PBEsol on HSE06 geometries run on monoclinic gallium oxide, Sb at the Ga position, charge +1, spin 1/2, on the Ga site with 6 O at a mean 2.00 Å, about Cs symmetry, nucleus: Ga with 4 O at 1.82 to 1.86 Å, 3.37 Å from the atom with the most spin, mean of 2 alike (remark: this charge is never the stable one; the isotropic part lacks core polarization) finished: gallium-69 contact hyperfine constant = 57.8 MHz, axial hyperfine coupling constant b of ⁶⁹Ga (with A∥ = a + 2b) = 1.79 MHz
HSE06-D3(BJ)//r2SCAN+rVV10 run on alpha-AlF3 (01-12), 5-fold coordinated site, ligand transfer F* + SiCl4 → Cl* + SiFCl3, which hands Cl to a top Al atom (originally bonded to 5 F; already with 1 Cl in place of as many F), 1.92 nm² cell (remark: not checked against measurements; other bonds change too; the ligand ends on another atom) finished: reaction energy from the separated reactants to the separated products = -0.19 eV, ΔE_des of the gaseous product = -0.07 eV
transition-state theory on ωB97M-V//r2SCAN+rVV10 run on GaN (0001) face bearing NH3 on one in four first-layer Ga atoms and NH2 on all the others, etch step *Ga + *NH2 + HF(g) + HF(g) → *Ga-F + HF(g) + NH3(g) (HF turning NH2 into NH3, with a second HF as the proton's relay), 1.05 nm² cell (remark: not checked against measurements; a barrierless path may exist; a higher saddle may lie on the way; the polar slab has an unscreened field; the saddle covers only a later part of the step) finished: log10 of the rate constant for crossing the barrier from the initial state, in s⁻¹, at 25 °C = -11.3, log10 of the rate constant for crossing the barrier from the initial state, in s⁻¹, at 250 °C = -1.1, log10 of the rate constant for crossing the barrier from the initial state, in s⁻¹, at 600 °C = 4.3
ωB97M-V//ωB97X-D3(BJ) run on gas-phase formation of SiHBr3 and SiBr(CH3)3 from SiBr4 and SiH(CH3)3 via ligand exchange (remark: not checked against measurements) finished: 298 K activation enthalpy for the singlet channel measured from the separated-reactant asymptote = 157.8 kJ/mol
r2SCAN+rVV10 run on beta-ZrF4 (100), ligand transfer F* + Al(C2H5)3 → C2H5* + AlF(C2H5)2, which hands C2H5 to a top Zr atom (originally bonded to 6 F), 1.54 nm² cell (remark: this method missed its lab check on barriers; a higher saddle may lie on the way; a lower path may exist; the product has a lower form) finished: Ea,overall (largest rise from any state to a later one, incl. desorption) = 2.52 eV
PBEsol on HSE06 geometries run on SiO2/Si0.75Ge0.25(110) system with the in-plane lattice parameter fixed to that of Si, interstitial H (charge +1; 1.4 Å into the Si0.75Ge0.25 from the interface; nearest its centre are H at 0.0 Å, Si at 1.6 Å and Si at 1.7 Å) in a stack (remark: atoms' shifts narrowly missed their lab check; one small model of the interface) finished: initial-state Si 2p XPS shift produced by the defect at a single atomic site 4.1 Å from its center = 0.34 eV
harmonic transition-state theory on r2SCAN+rVV10//rev-vdW-DF2 run on decomposition of Al(CH3O)I* to AlI* + CH3O* on D0₂₃-structured (I4/mmm) ZrAl3(110) with Al termination (remark: the same calculation in rev-vdW-DF2 missed its lab check on barriers) finished: log10 kf(200 °C) in s⁻¹ = 4.6, log10 kf(300 °C) in s⁻¹ = 5.9, log10 kf(400 °C) in s⁻¹ = 6.9, log₁₀(k_−1/s⁻¹), reverse step, per site with θ = 1 for each reacting adsorbate, T = 300 °C = 8.1
r2SCAN+rVV10 run on hydroxylated (-111) surface of monoclinic HfO2 (2.3 terminal OH/nm², 2.3 bridging OH/nm², 2.3 H2O/nm²), Ti atom (in C9H21O3Ti; bonded to 3 O, and to 3 O of the surface) of the adsorbed product of the step O-H* + Ti(OiPr)4 → O-Ti(OiPr)3* + iPrOH, coverage 0.76 per nm² (remark: the product may have lower forms) finished: min. Ti-O bond distance = 1.80 angstrom, longest Ti-O bond distance = 2.01 angstrom, shortest Ti(adsorbate)–O(surface) bond length = 1.94 angstrom, longest Ti–O(surf) bond length = 2.38 angstrom, z coordinate relative to the highest non-hydrogen atom of the slab without adsorbate = 0.4 angstrom
r2SCAN on HSE06 geometries run on α-quartz silica, Tc at the Si position, charge +1, spin 1, about C2 symmetry, nucleus: Si with 4 O at 1.59 to 1.66 Å, 3.23 Å from the atom with the most spin, mean of 2 alike finished: Voronoi spin population of the atom = 0.008 electrons
optB88-vdW//rev-vdW-DF2 run on conversion of adsorbed HCOOH to adsorbed CHOH plus adsorbed oxygen on Ru(0001) covered beforehand by 0.6 p-cymene per nm², 1.59 nm² cell, cymene: p-cymene (remark: the same calculation in rev-vdW-DF2 missed its lab check on clean surfaces' barriers; an adsorbed state may be short-lived) finished: reverse Ea relative to isolated adsorbed products = 1.09 eV
TASK run on an O vacancy near the interface of amorphous Al2O3 on bixbyite In2O3(001), 4.0 Å into the amorphous Al2O3 from interface 1, at a site bonded to 3 Al (remark: one site in one model; shallow levels aren't counted; includes a wider rearrangement of the stack; a lower structure may be missing) finished: stable charge state across the band gap of bixbyite In2O3 = 2 e
HSE06 run on wurtzite aluminum nitride (#186), Be-H pair (Be_Al–H_i), charge -1, spin 1/2, about Cs symmetry, nucleus: N with 1 Be at 1.86 Å, 3 Al at 1.87 to 1.91 Å and 1 H at 2.01 Å, 2.01 Å from the atom with the most spin, mean of 2 alike (remark: this charge is never the stable one) finished: PAW-sphere p spin population of the atom = 0.059 electrons
r2SCAN run on intermetallic Ru2Al3 (#139), P bound to the Ru vacancy, P next to 4 Ru and 5 Al, one Al atom moved from its own site to a site of Ru (remark: rough, from a coarse k-mesh) finished: trace of the relaxation volume tensor = 1.6 Å3
LAK with a full core hole on r2SCAN geometries run on amorphous InZnO_x (In/Zn = 2/1), O atom (neighbours In at 2.10 Å (which has 5 O), In at 2.12 Å (4 O), Zn at 2.18 Å (4 O), In at 2.27 Å (5 O); 2.89 Å from the defect) at an O vacancy (charge 0; the missing O was bonded to 3 In and 1 Zn; nearest metals In at 1.2 Å, In at 2.2 Å, In at 2.4 Å, Zn at 2.6 Å and In at 3.6 Å), 1 eV broadening, energy scale calibrated to ZnO's measured peak (remark: not checked against measurements; a learned potential made the glass; it may ionize in a larger cell) finished: absolute height of the 1st of 3 peaks in the oxygen K-edge absorption spectrum = 1.04 Mb, O K-edge XANES peak height (absolute cross section, 2nd of 3 peaks) = 0.64 Mb, O K-edge absorption cross section at the 3rd of 3 peaks = 0.34 Mb
r2SCAN on r2SCAN+rVV10 geometries run on clean (-111) face of ZrO2 in the monoclinic phase, N atom (bonded to 2 H and N, and to Zr of the surface) of intact adsorbed N2H4, coverage 0.75 per nm² finished: N Bader charge (ground state) = -0.85 e, N Bader charge (core-hole state, incl. hole charge) = -0.97 e, Bader electrons gained by the adsorbate upon core-hole creation (overestimates the charge transfer) = 0.21
HSE06 run on substitutional N on an O site near the amorphous Al2O3/amorphous InGaZn4O7 interface, 2.2 Å into the amorphous InGaZn4O7 from interface 1, at a site bonded to 4 Zn (remark: one site in one model) finished: total spin magnetization in charge state +2 = 1 Bohr magnetons, nearest-neighbor distance of the N atom, to O, charge state +2 = 1.328 angstrom, net atomic charge on the N atom from IAO population analysis, charge state +2 = -0.65 e, largest local magnetic moment by Hirshfeld analysis, on N, charge state +2 = 0.63 Bohr magnetons
r2SCAN+rVV10 run on initially bare Ir(100), after adsorbing 0.9 Cl per nm², 1.18 nm² cell finished: mean QTAIM (Bader) atomic charge of added Cl bonded to 2 Ir = -0.37 e, average Cl–Ir distance for added Cl with 2 bonded Ir neighbours = 2.375 angstrom
r2SCAN+rVV10 run on (Sr, Nb) co-doped monoclinic Hf0.5Zr0.5O2 (P21/c) with 6.25% Sr and 12.5% Nb on the cation sites, stress-free, one quasi-random Hf13Zr13Nb4Sr2O64 cell finished: CN_eff(Sr) = 6.8, average length of bonds to Sr = 2.378 angstrom, CN_eff(O) = 3.3, average length of bonds to O = 2.123 angstrom
r2SCAN with half a core hole run on amorphous InGaZnO_x (In/Ga/Zn molar ratio 1/4/1), O atom (of a hydroxyl; neighbours Ga at 1.91 Å (which has 4 O), Ga at 1.93 Å (5 O); H at 0.983 Å; 0.98 Å from the defect) at interstitial H (charge +1; as a hydroxyl; nearest metals Ga at 2.4 Å, Ga at 2.4 Å, Ga at 2.8 Å, Zn at 2.9 Å and Ga at 3.0 Å), 1 eV broadening, energy scale calibrated to ZnO's measured peak (remark: not checked against measurements; a learned potential made the glass) finished: height of the only peak in the O K-edge absorption cross-section = 1.56 Mb
HSE06 on r2SCAN geometries run on gallium arsenide (#216), P_Ga substitutional defect at a 30° Shockley partial with As core, Burgers vector 1/6⟨112⟩, line along ⟨110⟩, glide plane (111), core structure: glide set, with its core atoms paired along the line, one defect per 16.0 Å of line (remark: the same calculation in r2SCAN missed its lab check in Si) finished: dislocation binding energy for a Fermi level 0.12 eV above the valence band maximum, positive if attractive = 0.11 eV, dislocation binding energy for a Fermi level 0.93 eV above the valence band maximum, positive if attractive = 1.21 eV
r2SCAN+rVV10 run on unsupported 12-cation-layer Hf0.5Zr0.5O2 (201) slab cleaved from the antipolar Pbca phase, indexed on a 10.0 × 5.2 × 5.1 Å cell, Hf and Zr in alternate planes, bare (remark: not checked against measurements; the k-mesh can miss a band edge) finished: depth of the bulk conduction band minimum below the mean vacuum level of the two faces = 1.85 eV
r2SCAN on HSE06 geometries run on hexagonal La2O3 (P-3m1), Cu on La's site, charge +1, spin 1/2, about C1 symmetry, nucleus: O with 5 La at 2.68 to 2.81 Å and 2 O at 2.92 to 2.98 Å, with the most spin (remark: a lower, rearranged state exists; in a test radical the isotropic part was over 25% off the all-electron value) finished: isotropic ¹⁷O HFCC = -86.1 MHz, ¹⁷O anisotropic hfi parameter (A∥ − a)/2 = -115 MHz
CCSD(T)//ωB97X-D3(BJ) run on F⁻ production by DEA to gas-phase SnF4(AsH3) with SnF3(AsH3) as the neutral fragment (remark: not checked against measurements) finished: thermodynamic energy threshold E_thr at 0 K = 1.43 eV
r2SCAN molecular dynamics run on Cl-Si(111) with one Si-Cl bond on each topmost Si atom, recoil ejection of Si from the surface, kick along the outward normal to the Si atom, which has 4 Si-Si bonds to the surface and lies 2.83 Å below the highest atom, 1.15 nm² cell at 0 K, one trajectory after a recoil of 14.1 eV finished: potential energy change at 49.03 fs = 7.97 eV, potential energy change at 57.19 fs = 8.64 eV, potential energy change at 67.77 fs = 9.97 eV, potential energy change at 80.15 fs = 11.35 eV, potential energy change at 92.57 fs = 11.88 eV, potential energy change at 110.62 fs = 11.27 eV